Simulation summary

* BeSiCS, sheet: GGA-PBE (remark: doubtful) ionization energy 4.89 eV
* CdI2, sheet: HSE06@PBE ionization energy 6.84 eV
* WMoS<sub>4</sub>, two-dimensional crystal, in-plane uniaxial ε = +3%, ⊥ shortest lattice translation: GGA-PBE ionization energy 5.82 eV
* Mg<sub>2</sub>SnBr<sub>6</sub>, two-dimensional crystal, isotropic in-plane strain of -1.6%: GGA-PBEsol ionization energy 6.15 eV
* H<sub>4</sub>MgCdO<sub>4</sub>, two-dimensional crystal, isotropic in-plane strain of +1%: GGA-PBEsol ionization energy 4.15 eV
* gallium(II) selenide, two-dimensional crystal: PBE+D3(BJ) ionization energy 5.54 eV
* Sn2S3Se, sheet, +3% uniaxial strain along a shortest lattice vector: r²SCAN ionization energy 6.76 eV
* BiAsN<sub>2</sub>F<sub>2</sub>, two-dimensional crystal: PBE+D3(BJ) ionization energy 5.99 eV
* WSSe, two-dimensional crystal: GGA-PBE (remark: doubtful) ionization energy 5.05 eV
* indium monoselenide, two-dimensional crystal, isotropic in-plane strain of +0.5%: GGA-PBE ionization energy 5.92 eV
* CrFeBr<sub>6</sub>, two-dimensional crystal, isotropic in-plane strain of -1.6%: revPBE (remark: not the ground state) ionization energy 6.17 eV
* Ge<sub>2</sub>CO<sub>2</sub>, two-dimensional crystal: PBE+D3 ionization energy 7.84 eV
* zirconium(IV) sulfide, two-dimensional crystal: HSE06@PBE ionization energy 7.01 eV
* InSbTe<sub>3</sub>, two-dimensional crystal, isotropic in-plane strain of +0.75%: GGA-PBEsol (remark: doubtful) ionization energy 4.90 eV
* SnGeSSe, two-dimensional crystal, uniaxial strain of +1% parallel to the shortest primitive vector: HSE06@PBE ionization energy 4.87 eV
* Sn3Se5S, sheet, +2% biaxial strain in its plane: r2SCAN+rVV10 (remark: doubtful) ionization energy 6.52 eV
* hafnium diselenide, two-dimensional crystal: HSE06@PBE ionization energy 5.80 eV
* GeBiSbTe4, atomically thin sheet: GGA-PBEsol (remark: doubtful) ionization energy 5.16 eV
* copper indium selenophosphate, two-dimensional crystal, uniaxial strain of +2% parallel to the shortest primitive vector: HSE ionization energy 5.76 eV
* hafnium disulphide, two-dimensional crystal: LDA ionization energy 6.41 eV
* SnPt<sub>2</sub>Se<sub>6</sub>, two-dimensional crystal, at the lattice parameters of SnPt<sub>2</sub>S<sub>6</sub>: GGA-PBEsol ionization energy 5.11 eV
* Bi3Sb3SeS2Te6, sheet: GGA-PBEsol (remark: doubtful) ionization energy 4.98 eV
* In2SeS, sheet, -1.2% biaxial strain in its plane: r²SCAN (remark: doubtful) ionization energy 6.56 eV
* ScSbSe<sub>2</sub>Te, two-dimensional crystal: GGA-PBEsol (remark: doubtful) ionization energy 4.65 eV
* HfSSe, two-dimensional crystal, uniaxial strain of -1.6% parallel to the shortest primitive vector: SCAN ionization energy 5.84 eV
* MnPS3, sheet: r²SCAN (remark: not the ground state) ionization energy 5.76 eV
* MgAl2H8, sheet: GGA-PBEsol ionization energy 7.73 eV
* Sc4S3Se3, sheet: LAK ionization energy 7.01 eV
* antimony triiodide, two-dimensional crystal, isotropic in-plane strain of +1.6%: GGA-PBEsol ionization energy 6.18 eV
* Mo<sub>2</sub>SeS<sub>3</sub>, two-dimensional crystal, uniaxial strain of -1.6% parallel to the shortest primitive vector: PW91 ionization energy 5.73 eV
* Zn<sub>2</sub>PBr, two-dimensional crystal: PBEsol+D3(BJ) (remark: doubtful) ionization energy 3.76 eV
* Sn<sub>2</sub>CO<sub>2</sub>, two-dimensional crystal, isotropic in-plane strain of +6%: GGA-PBE ionization energy 6.83 eV